Simulation summary

r2SCAN+rVV10 run on amorphous SiO₂ surface with an F coverage of 4.1 nm⁻², ligand transfer F* + SiCl3(CH3) → Cl* + SiFCl2(CH3), which hands Cl to a top Si atom (originally bonded to 3 O and 1 F), 1.45 nm² surface cell (remark: not checked against measurements; one patch of a glass that a learned potential made; the surface is metastable, as it has a lower form) finished: ΔE_ads before reaction (negative if bound) = -0.50 eV, reaction energy from the separated reactants to the separated products = 0.05 eV, E(adsorbed products) − E(separated reactants) = -0.20 eV, ΔE_des of the gaseous product = 0.25 eV
ωB97X-D3(BJ) run on gas-phase abstraction step Cu(iPr-AMD) + O → Cu(CH₃CH(CH₃)NC(CH₃)NC(CH₃)CH₃) + OH, iPr-amd: N,N'-diisopropylacetamidinate finished: partial atomic charge (Hirshfeld) on Cu in product 1 = 0.34 e, newly formed O–H bond distance in product 2 = 0.98 angstrom, O-H Mayer BO (bond formed, product 2) = 0.99, net charge on O in the second product from Hirshfeld population analysis = -0.17 e